cubic SiC (silicon carbide) (F$\bar{4}$3m, cubic), Ga on Si's site at the Si core of the Lomer edge dislocation, Burgers vector 1/2⟨110⟩, line along ⟨110⟩, glide plane (001), core structure: 5/7 ring, one defect per 12.3 Å of line
functional: HSE06 on r2SCAN geometries
remark: the same calculation in r2SCAN missed its lab check in Si; the crystal between the cell's cores is strongly sheared
binding energy to the dislocation (positive if they attract, Fermi level 0.34 eV above the valence band): 0.92 eV
binding energy to the dislocation (positive if they attract, Fermi level 2.18 eV above the valence band): 0.79 eV